Computed values

bare Si(100) slab with p(2×2) dimer buckling, surface Si atom (bonded to 3 Si, and to O of the adsorbate; 0.3 Å below the adsorbate-free surface's top heavy atom) beside intact adsorbed Co(CO)3(NO), surface concentration Γ = 0.85 nm⁻²
functional: r²SCAN ΔSCF on r²SCAN+rVV10 geometries
remark: its lab check passed, but had no case like this
Si 2p3/2 core-level binding energy (CLBE, from the surface's pre-adsorption vacuum level, aligned to one measured peak): 104.97 eV
Si 2p3/2 core-level shift with respect to the substrate line: 0.73 eV
initial-state Si 2p3/2 chemical shift referenced to the substrate signal: 0.58 eV
final-state term of ΔE_B(Si 2p3/2) relative to the substrate peak: 0.15 eV

surface of dried amorphous SiO2, with exposed Si atoms under strain and 1.4 free OH per square nanometre, surface Si atom (bonded to 3 O, and to C of the adsorbate; 1.4 Å below the adsorbate-free surface's top heavy atom) beside reacted AlEt3 (split into C4H10Al (on O) and C2H5 (on Si)), surface concentration Γ = 0.69 nm⁻²
functional: r²SCAN ΔSCF on r²SCAN+rVV10 geometries
remark: its lab check passed, but had no case like this; one small patch, and a learned potential made the glass; the surface is metastable, as it has a lower form; other products may be lower
Si 2p3/2 core-level binding energy (CLBE, from the surface's pre-adsorption vacuum level, aligned to one measured peak): 108.18 eV
Si 2p3/2 core-level shift with respect to the substrate line: -0.63 eV
initial-state Si 2p3/2 chemical shift referenced to the substrate signal: -0.48 eV
final-state term of ΔE_B(Si 2p3/2) relative to the substrate peak: -0.15 eV